DFT results

calcite-type indium borate, neutral v_O, 40 atoms per supercell, pure elements as reference | r2SCAN meta-GGA | formation energy E_f 5.91 eV
Ti5Nb2N7 in #12, neutral v_N (site 1 of 4), 42 atoms per supercell, pure elements as reference | PET-OMat-S (machine-learned potential) | formation energy E_f 2.10 eV
WMo3S8 in #187, neutral Li_i, 48 atoms per supercell, pure elements as reference | PET-OMat-S (machine-learned potential) (remark: doubtful: it includes the strain energy of another functional's geometry) | formation energy E_f -1.12 eV
HInO2 in #31, neutral v_O (site 2 of 2), 32 atoms per supercell, pure elements as reference | SevenNet-l3i5+D3(BJ) (machine-learned potential) | formation energy E_f 4.41 eV
zinc oxide in #216, neutral v_O, 32-atom supercell, Zn-rich conditions | GGA-PBE | formation energy E_f 0.83 eV
GaAlN2 in #8, neutral v_N (site 5 of 6), 36 atoms per supercell, pure elements as reference | PBE+D3(BJ) (remark: doubtful: it includes the strain energy of another functional's geometry) | formation energy E_f 5.27 eV
CuRh2S4 in #141, neutral v_Cu, 28 atoms per supercell, pure elements as reference | GGA-PBE | formation energy E_f 1.40 eV
NbS2Cl2 in C2/m, neutral S-on-Cl antisite, 30-atom cell, from the pure elements | PET-OMat-S+D3(BJ) (machine-learned potential) | formation energy E_f 1.60 eV
HfTi2N3 in #164, neutral v_N (next to 6 Ti), 24 atoms per supercell, pure elements as reference | PET-OMat-S (machine-learned potential) | formation energy E_f 2.84 eV
Cd2MgS3 in P3m1, neutral S vacancy (next to 1 Cd and 3 Mg), 24-atom cell, from the pure elements | PET-OMat-S (machine-learned potential) | formation energy E_f 3.55 eV
Ba2HfO4 in #139, neutral v_O (next to 1 Hf), 35 atoms per supercell, pure elements as reference | MACE-MPA-0 (machine-learned potential) | formation energy E_f 5.50 eV
Li2Be2GeS in #99, neutral Be_Ge, 24 atoms per supercell, pure elements as reference | PBE+D3(BJ) (remark: doubtful: it includes the strain energy of another functional's geometry) | formation energy E_f 2.31 eV
MgZnSi2O6 in #146, neutral v_O (next to 1 Mg and 2 Si), 40 atoms per supercell, pure elements as reference | revPBE+D3(BJ) (remark: doubtful: it includes the strain energy of another functional's geometry) | formation energy E_f 6.32 eV
gallium antimonide-I, neutral Sb_Ga, 32-atom supercell, Sb-rich conditions | r2SCAN meta-GGA (remark: doubtful: it includes the strain energy of another functional's geometry) | formation energy E_f 1.22 eV
LiPd2Sn in #225, neutral v_Pd, 32 atoms per supercell, pure elements as reference | PET-MAD-S 1.6 (machine-learned potential) | formation energy E_f 1.03 eV
Ag4Bi4Se7S in #160, neutral Ag_i, 32 atoms per supercell, pure elements as reference | GGA-PBEsol (remark: doubtful) | formation energy E_f 1.06 eV